Within r2SCAN on r2SCAN+rVV10 geometries, an F atom (bonded to Al of the surface) of reacted SF4 (split into F2OS (with O from the slab, with no bond to the surface), HF (with H from the slab, with no bond to the surface) and F (on Al)) on amorphous Al<sub>2</sub>O<sub>3</sub> bearing 7.2 OH groups per square nanometer (surface coverage 0.90 nm⁻²) (remark: one small patch, and a learned potential made the glass; the surface is metastable, as it has a lower form; other products may be lower) is found to have a ground-state q<sub>Bader</sub>(F) of -0.85 e, a Bader charge of F with the core hole (hole charge included) of -0.01 e and a ΔN<sub>Bader</sub> of the adsorbate (core-hole state minus ground state, overestimates charge transfer) of 0.14.
one V atom on free-standing monolayer 1T-SnS2 with one S vacancy in the upper face (where it lands from above) was studied in r2SCAN+rVV10, where its net Bader charge of V equals 1.19 e, its local magnetic moment on the V atom from Hirshfeld partitioning equals 1.27 Bohr magnetons, its net magnetic moment (spin) equals 1 Bohr magnetons, its nearest-neighbour V–S distance equals 2.19 Å and its nearest-neighbour V–Sn distance equals 2.64 Å.